orthorhombic LaZn2GaAl (Imm2) / r²SCAN / atomic volume: 20 A^3/atom